{"compound": "fluorinated α-Al2O3(0001), with 10.2 F per nm²", "system": "reaction Al(Me2amd)2* + F* + H(Me2amd)(g) → Al(Me2amd)3* + HF(g) (Me2amd = N,N'-dimethylacetamidinate) at a top Al atom (originally bonded to 3 F and 3 O), in a rebuilt form of the surface, 1.37 nm² cell", "method": "HSE06-D3(BJ)//r2SCAN+rVV10", "remark": "not checked against measurements; a state may be metastable; the surface has many rebuilt forms, and lower ones may exist", "reaction energy for uptake of the ligand [eV]": 1.14}
{"compound": "fluorinated m-ZrO2(-111) with 18.0 F/nm²", "system": "reaction ZrH3* + F* + SiH4(g) → ZrH4* + SiH3F(g) at a top Zr atom (originally bonded to 6 F; already out on the surface, 6.4 Å from its lattice site), rebuilt surface geometry, in-plane cell area 1.33 nm²", "method": "rev-vdW-DF2//r2SCAN+rVV10", "remark": "not checked against measurements; includes a rearrangement of the surface; the surface has many rebuilt forms, and lower ones may exist; the surface is metastable, as it has a lower form", "reaction energy for uptake of the ligand [eV]": 0.99}
{"compound": "GaF3(01-12) with one added GaF3 unit", "system": "reaction GaBr2* + F* + HBr(g) → GaBr3* + HF(g) at the added Ga atom (originally bonded to 6 F), 2.01 nm² cell", "method": "r2SCAN+rVV10", "remark": "not checked against measurements; a state may be metastable", "reaction energy for uptake of the ligand [eV]": -0.15}
{"compound": "(11-20) facet of α-AlF3", "system": "reaction AlI* + F* + SiI4(g) → AlI2* + SiFI3(g) at a top Al atom (originally bonded to 5 F), in-plane supercell area: 1.39 nm2", "method": "rev-vdW-DF2//r2SCAN+rVV10", "remark": "not checked against measurements; a state may be metastable", "reaction energy for uptake of the ligand [eV]": 0.45}
{"compound": "SnF4 (001)", "system": "reaction SnH3* + F* + H2(g) → SnH4* + HF(g) at a top Sn atom (originally bonded to 6 F), in-plane supercell area: 1.65 nm2", "method": "RPBE//r2SCAN+rVV10", "remark": "not checked against measurements; a state may be metastable", "reaction energy for uptake of the ligand [eV]": 0.72}
{"compound": "ZrF4(100) in the β phase", "system": "reaction Zr* + F* + CH3COOH(g) → Zr(CH3COO)* + HF(g) at a top Zr atom (originally bonded to 6 F), in-plane supercell area: 1.54 nm2", "method": "ωB97M-V//r2SCAN+rVV10", "remark": "not checked against measurements", "reaction energy for uptake of the ligand [eV]": -0.74}
{"compound": "β-ZrF4(100) with one additional formula unit of ZrF4", "system": "reaction Zr(CO)* + CO(g) → Zr(CO)2* at the added Zr atom (originally bonded to 6 F), in-plane supercell area: 1.54 nm2", "method": "rev-vdW-DF2//r2SCAN+rVV10", "remark": "not checked against measurements", "reaction energy for uptake of the ligand [eV]": -0.26}
{"compound": "GaN(0001) with F at three quarters of a monolayer relative to the top Ga layer", "system": "reaction Ga* + F* + SiI4(g) → GaI* + SiFI3(g) at a top Ga atom (originally bonded to 3 N and 3 F), in-plane supercell area: 1.40 nm2", "method": "RPBE//r2SCAN+rVV10", "remark": "not checked against measurements; the polar slab has an unscreened field", "reaction energy for uptake of the ligand [eV]": -1.11}
{"compound": "PbF2(111) in the β phase", "system": "reaction Pb* + F* + SiCl4(g) → PbCl* + SiFCl3(g) at a top Pb atom (originally bonded to 7 F), in-plane supercell area: 1.35 nm2", "method": "ωB97M-V//r2SCAN+rVV10", "remark": "not checked against measurements; may include a rearrangement of the surface", "reaction energy for uptake of the ligand [eV]": -0.94}